MoSSe on In2Se3-tet was studied in HSE06 with r2SCAN's spin-orbit shift, where its computed band gap of the bottom layer equals 1.50 eV and its computed band gap of the top layer equals 1.94 eV.

1L-PtSSe/1L-InSe was studied in HSE06 with r2SCAN's spin-orbit shift, where its computed band gap of the bottom layer equals 2.39 eV and its computed band gap of the top layer equals 2.11 eV.

Within HSE06 with r2SCAN's spin-orbit shift, Mo0.25W0.75Te2 on GaSe is found to have a computed band gap of the bottom layer of 2.98 eV and a computed band gap of the top layer of 1.22 eV.

1L-PtSeTe/1L-ZrSSe was studied in HSE06 with r2SCAN's spin-orbit shift (remark: unreliable, as it has next to no gap), where its computed band gap of the bottom layer equals 1.38 eV and its computed band gap of the top layer equals 1.13 eV.

Within HSE06 with r2SCAN's spin-orbit shift, 1L-ZrSeS/1L-BiOI is found to have a computed band gap of the bottom layer of 2.01 eV and a computed band gap of the top layer of 1.38 eV.

Within HSE06 with r2SCAN's spin-orbit shift, HfSe3 on ZrNCl is found to have a computed band gap of the bottom layer of 2.88 eV and a computed band gap of the top layer of 1.05 eV.

Within HSE06 with r2SCAN's spin-orbit shift, 1L-ZrSSe/1L-WSSe is found to have a computed band gap of the bottom layer of 1.90 eV and a computed band gap of the top layer of 1.38 eV.

1L-CaFI/1L-phosphorene was studied in HSE06 with r2SCAN's spin-orbit shift, where its computed band gap of the bottom layer equals 1.55 eV and its computed band gap of the top layer equals 5.25 eV.